First-principles data

* AgVF6 (C2/m): HSE06 computed energy band gap 2.2 eV
* triclinic Fe<sub>3</sub>Na<sub>2</sub>O<sub>6</sub> (P-1, no. 2): r²SCAN+U+rVV10 magnetic moment 0.0 μB per atom
* rhombohedral AlCoO<sub>2</sub> (R-3m, no. 166): r2SCAN crystal density 4.94 g cm⁻³, crystal binding energy relative to isolated atoms 5.67 eV atom⁻¹, DOS at E<sub>F</sub> 0.19 per eV per atom
* monoclinic Al<sub>7</sub>ScO<sub>12</sub>(11-1) (Pc, no. 7): r2SCAN surface energy per unit area 1.9 J/m^2
* orthorhombic Ga<sub>8</sub>Ir<sub>7</sub> (Pmmm, no. 47): r2SCAN mean atomic volume 14 Å³ per atom
* monoclinic Ta<sub>3</sub>Y<sub>8</sub>PbO<sub>21</sub> (C2, no. 5): r²SCANh computed energy band gap 1.8 eV
* Ba3Pt2Te (P63/mmc): r²SCAN+rVV10 computed direct gap E<sub>g</sub>^dir 0.50 eV, computed band gap including spin-orbit coupling 0.41 eV
* rhombohedral Pt<sub>4</sub>Ru (R-3m, no. 166): r2SCAN elastic shear modulus 70 GPa, elastic modulus 195 GPa